Simulation summary

With DFT (PBEsol), we obtain for tetragonal TaNi4P2 in P42/mnm an elastic tensor component C33 of 348.8 GPa, an elastic tensor component C44 of 113.2 GPa, a polycrystalline Poisson's ratio ν (Hill average) of 0.328, a longitudinal wave speed cL in a polycrystal of 6.094 km s⁻¹, a transverse elastic wave velocity in the polycrystal of 3.081 km s⁻¹ and a Debye temperature ΘD from the average sound velocity of 456.7 K.
With DFT (PBEsol), we obtain for hexagonal Sc3Cu3SiGe2 in P-62m an elastic tensor component C33 of 217.1 GPa, an elastic tensor component C44 of 99.18 GPa, a polycrystalline Poisson's ratio ν (Hill average) of 0.226, a longitudinal wave speed cL in a polycrystal of 6.187 km s⁻¹, a transverse elastic wave velocity in the polycrystal of 3.681 km s⁻¹ and a Debye temperature ΘD from the average sound velocity of 487.1 K.
With DFT (PBEsol), we obtain for rhombohedral Au2In2SnBi in R3m an elastic tensor component C33 of 89.60 GPa, an elastic tensor component C44 of 15.50 GPa, a polycrystalline Poisson's ratio ν (Hill average) of 0.405, a longitudinal wave speed cL in a polycrystal of 2.969 km s⁻¹, a transverse elastic wave velocity in the polycrystal of 1.185 km s⁻¹ and a Debye temperature ΘD from the average sound velocity of 136.8 K.
With DFT (PBEsol), we obtain for tetragonal CsSrTeF in P4/nmm an elastic tensor component C33 of 60.67 GPa, an elastic tensor component C44 of 5.25 GPa, a highest phonon frequency at q = 0 for the cell used in the calculation of 236.5 cm⁻¹, a polycrystalline Poisson's ratio ν (Hill average) of 0.355, a longitudinal wave speed cL in a polycrystal of 2.812 km s⁻¹ and a transverse elastic wave velocity in the polycrystal of 1.333 km s⁻¹.
Calculations on tetragonal Cr12GaSn2 in I4/m with DFT (PBEsol) yield an elastic tensor component C33 of 389.7 GPa, an elastic tensor component C44 of 127.1 GPa, a highest phonon frequency at q = 0 for the cell used in the calculation of 342.8 cm⁻¹, an energy relative to the composition-weighted average of Cr4Sn and Cr4Ga in their I4/m forms of 1.906 meV atom⁻¹, a polycrystalline Poisson's ratio ν (Hill average) of 0.285 and a longitudinal wave speed cL in a polycrystal of 6.816 km s⁻¹.
Calculations on Mg2HfZn3 in P4/mmm with DFT (PBEsol) yield an elastic tensor component C33 of 96.04 GPa, an elastic tensor component C44 of 71.42 GPa, a polycrystalline Poisson's ratio ν (Hill average) of 0.246, a longitudinal wave speed cL in a polycrystal of 4.393 km s⁻¹, a transverse elastic wave velocity in the polycrystal of 2.551 km s⁻¹ and a Debye temperature ΘD from the average sound velocity of 327.3 K.
Calculations on rhombohedral Nb6Cu7 in R-3m with DFT (PBEsol) yield an elastic tensor component C33 of 317.0 GPa, an elastic tensor component C44 of 75.69 GPa, a polycrystalline Poisson's ratio ν (Hill average) of 0.319, a longitudinal wave speed cL in a polycrystal of 5.641 km s⁻¹, a transverse elastic wave velocity in the polycrystal of 2.909 km s⁻¹ and a Debye temperature ΘD from the average sound velocity of 401.4 K.
With DFT (PBEsol), we obtain for trigonal RbLiSnF6 in P312 an elastic tensor component C33 of 36.50 GPa, an elastic tensor component C44 of 12.68 GPa, a polycrystalline Poisson's ratio ν (Hill average) of 0.300, a longitudinal wave speed cL in a polycrystal of 3.401 km s⁻¹, a transverse elastic wave velocity in the polycrystal of 1.819 km s⁻¹ and a Debye temperature ΘD from the average sound velocity of 235.5 K.
With r2SCAN meta-GGA, we obtain for tetragonal NaAlSe2 in I-42d an elastic tensor component C33 of 28.08 GPa, an elastic tensor component C44 of 20.32 GPa, a highest phonon frequency at q = 0 for the cell used in the calculation of 381.1 cm⁻¹, a polycrystalline Poisson's ratio ν (Hill average) of 0.350, a longitudinal wave speed cL in a polycrystal of 3.773 km s⁻¹ and a transverse elastic wave velocity in the polycrystal of 1.814 km s⁻¹.
Calculations on tetragonal V5Rh4Pd in P4/mmm with DFT (PBEsol) yield an elastic tensor component C33 of 406.9 GPa, an elastic tensor component C44 of 134.8 GPa and a polycrystalline Poisson's ratio ν (Hill average) of 0.305.
With DFT (PBEsol), we obtain for Zr6MnSi2 in P-62m an elastic tensor component C33 of 143.8 GPa, an elastic tensor component C44 of 66.08 GPa and a polycrystalline Poisson's ratio ν (Hill average) of 0.326.
With DFT (PBEsol), we obtain for Sc6Sn2Si in P-62m an elastic tensor component C33 of 96.80 GPa, an elastic tensor component C44 of 56.33 GPa, a polycrystalline Poisson's ratio ν (Hill average) of 0.263, a longitudinal wave speed cL in a polycrystal of 5.570 km s⁻¹, a transverse elastic wave velocity in the polycrystal of 3.159 km s⁻¹ and a Debye temperature ΘD from the average sound velocity of 374.6 K.
With DFT (PBEsol), we obtain for trigonal SrLaPt2P2 in P-3m1 an elastic tensor component C33 of 131.3 GPa, an elastic tensor component C44 of 40.71 GPa, a polycrystalline Poisson's ratio ν (Hill average) of 0.310, a longitudinal wave speed cL in a polycrystal of 4.319 km s⁻¹, a transverse elastic wave velocity in the polycrystal of 2.266 km s⁻¹ and a Debye temperature ΘD from the average sound velocity of 273.5 K.
With DFT (PBEsol), we obtain for Nb6MoCr in I4/mmm an elastic tensor component C33 of 301.5 GPa, an elastic tensor component C44 of 33.43 GPa, a polycrystalline Poisson's ratio ν (Hill average) of 0.393, a longitudinal wave speed cL in a polycrystal of 5.415 km s⁻¹, a transverse elastic wave velocity in the polycrystal of 2.278 km s⁻¹ and a Debye temperature ΘD from the average sound velocity of 301.8 K.
Calculations on tetragonal Cr8Ru in I4/mmm with DFT (PBEsol) yield an elastic tensor component C33 of 510.3 GPa, an elastic tensor component C44 of 107.7 GPa, a polycrystalline Poisson's ratio ν (Hill average) of 0.311, a longitudinal wave speed cL in a polycrystal of 7.374 km s⁻¹, a transverse elastic wave velocity in the polycrystal of 3.863 km s⁻¹ and a Debye temperature ΘD from the average sound velocity of 570.6 K.
With DFT (PBEsol), we obtain for V5MoMn4 in P4/mmm an elastic tensor component C33 of 463.9 GPa, an elastic tensor component C44 of 68.06 GPa, a polycrystalline Poisson's ratio ν (Hill average) of 0.331, a longitudinal wave speed cL in a polycrystal of 7.009 km s⁻¹, a transverse elastic wave velocity in the polycrystal of 3.525 km s⁻¹ and a Debye temperature ΘD from the average sound velocity of 514.4 K.
Calculations on trigonal RbK3Na2As2 in P3m1 with DFT (PBEsol) yield an elastic tensor component C33 of 25.07 GPa, an elastic tensor component C44 of 9.38 GPa, a polycrystalline Poisson's ratio ν (Hill average) of 0.241, a longitudinal wave speed cL in a polycrystal of 3.433 km s⁻¹, a transverse elastic wave velocity in the polycrystal of 2.005 km s⁻¹ and a Debye temperature ΘD from the average sound velocity of 207.2 K.
Calculations on tetragonal Ba2TiSe4 in I4/mmm with DFT (PBEsol) yield an elastic tensor component C33 of 98.83 GPa, an elastic tensor component C44 of 18.30 GPa, a polycrystalline Poisson's ratio ν (Hill average) of 0.300, a longitudinal wave speed cL in a polycrystal of 4.003 km s⁻¹, a transverse elastic wave velocity in the polycrystal of 2.139 km s⁻¹ and a Debye temperature ΘD from the average sound velocity of 234.7 K.
With DFT (PBEsol), we obtain for CsNa2TaS4 in I-42m an elastic tensor component C33 of 28.26 GPa, an elastic tensor component C44 of 6.08 GPa, a polycrystalline Poisson's ratio ν (Hill average) of 0.333, a longitudinal wave speed cL in a polycrystal of 3.071 km s⁻¹, a transverse elastic wave velocity in the polycrystal of 1.537 km s⁻¹ and a Debye temperature ΘD from the average sound velocity of 167.5 K.
Calculations on Nb3Si2 in P4/mbm with r2SCAN meta-GGA yield an elastic tensor component C33 of 308.4 GPa, an elastic tensor component C44 of 137.7 GPa, a polycrystalline Poisson's ratio ν (Hill average) of 0.258, a longitudinal wave speed cL in a polycrystal of 7.165 km s⁻¹, a transverse elastic wave velocity in the polycrystal of 4.093 km s⁻¹ and a Debye temperature ΘD from the average sound velocity of 539.0 K.
Calculations on tetragonal Mg5LaY2 in I4/mmm with DFT (PBEsol) yield an elastic tensor component C33 of 58.17 GPa, an elastic tensor component C44 of 39.68 GPa, a polycrystalline Poisson's ratio ν (Hill average) of 0.249, a longitudinal wave speed cL in a polycrystal of 4.617 km s⁻¹, a transverse elastic wave velocity in the polycrystal of 2.670 km s⁻¹ and a Debye temperature ΘD from the average sound velocity of 296.9 K.
Calculations on rhombohedral V2Pd2C in R-3m with DFT (PBEsol) yield an elastic tensor component C33 of 382.7 GPa, an elastic tensor component C44 of 75.95 GPa, a polycrystalline Poisson's ratio ν (Hill average) of 0.329, a longitudinal wave speed cL in a polycrystal of 6.028 km s⁻¹, a transverse elastic wave velocity in the polycrystal of 3.045 km s⁻¹ and a Debye temperature ΘD from the average sound velocity of 442.7 K.
Calculations on tetragonal ScRu2Ge2 in I4/mmm with DFT (PBEsol) yield an elastic tensor component C33 of 226.9 GPa, an elastic tensor component C44 of 33.15 GPa and a polycrystalline Poisson's ratio ν (Hill average) of 0.371.
With N12, we obtain for rhombohedral LiSnAs in R-3m an elastic tensor component C33 of 49.72 GPa, an elastic tensor component C44 of 34.81 GPa and a polycrystalline Poisson's ratio ν (Hill average) of 0.233.
With HSE06 hybrid DFT, we obtain for trigonal Ti2TaAlC2 in P-3m1 an elastic tensor component C33 of 353.3 GPa, an elastic tensor component C44 of 153.7 GPa and a polycrystalline Poisson's ratio ν (Hill average) of 0.188.
Calculations on tetragonal Au4Cu3 in I4/mmm with DFT (PBEsol) yield an elastic tensor component C33 of 169.7 GPa, an elastic tensor component C44 of 70.26 GPa, a polycrystalline Poisson's ratio ν (Hill average) of 0.427, a longitudinal wave speed cL in a polycrystal of 3.589 km s⁻¹, a transverse elastic wave velocity in the polycrystal of 1.283 km s⁻¹ and a Debye temperature ΘD from the average sound velocity of 177.6 K.
Calculations on tetragonal VWSn in I4/mmm with r2SCAN meta-GGA yield an elastic tensor component C33 of 199.1 GPa, an elastic tensor component C44 of 64.45 GPa, a polycrystalline Poisson's ratio ν (Hill average) of 0.337, a longitudinal wave speed cL in a polycrystal of 4.583 km s⁻¹, a transverse elastic wave velocity in the polycrystal of 2.275 km s⁻¹ and a Debye temperature ΘD from the average sound velocity of 290.4 K.
Calculations on trigonal Ba2Zn6In in P-3m1 with DFT (PBEsol) yield an elastic tensor component C33 of 83.96 GPa, an elastic tensor component C44 of 25.37 GPa, a highest phonon frequency at q = 0 for the cell used in the calculation of 159.7 cm⁻¹, a polycrystalline Poisson's ratio ν (Hill average) of 0.346, a longitudinal wave speed cL in a polycrystal of 3.188 km s⁻¹ and a transverse elastic wave velocity in the polycrystal of 1.546 km s⁻¹.
Calculations on hexagonal Hf6CuAs2 in P-62m with DFT (PBEsol) yield an elastic tensor component C33 of 194.7 GPa, an elastic tensor component C44 of 97.28 GPa, a polycrystalline Poisson's ratio ν (Hill average) of 0.272, a longitudinal wave speed cL in a polycrystal of 4.384 km s⁻¹, a transverse elastic wave velocity in the polycrystal of 2.455 km s⁻¹ and a Debye temperature ΘD from the average sound velocity of 307.6 K.
Calculations on tetragonal Y3Ni2Zn in P4/mmm with DFT (PBEsol) yield an elastic tensor component C33 of 116.8 GPa, an elastic tensor component C44 of 35.32 GPa, a polycrystalline Poisson's ratio ν (Hill average) of 0.320, a longitudinal wave speed cL in a polycrystal of 4.495 km s⁻¹, a transverse elastic wave velocity in the polycrystal of 2.311 km s⁻¹ and a Debye temperature ΘD from the average sound velocity of 285.9 K.
With DFT (PBEsol), we obtain for tetragonal Ir2Zn2B in P4/mbm an elastic tensor component C33 of 310.1 GPa, an elastic tensor component C44 of 61.11 GPa, a polycrystalline Poisson's ratio ν (Hill average) of 0.350, a longitudinal wave speed cL in a polycrystal of 4.879 km s⁻¹, a transverse elastic wave velocity in the polycrystal of 2.343 km s⁻¹ and a Debye temperature ΘD from the average sound velocity of 332.0 K.
With DFT (PBEsol), we obtain for tetragonal Mg2PtSn in P4/mmm an elastic tensor component C33 of 84.30 GPa, an elastic tensor component C44 of 15.82 GPa, a polycrystalline Poisson's ratio ν (Hill average) of 0.379, a longitudinal wave speed cL in a polycrystal of 3.496 km s⁻¹, a transverse elastic wave velocity in the polycrystal of 1.542 km s⁻¹ and a Debye temperature ΘD from the average sound velocity of 194.1 K.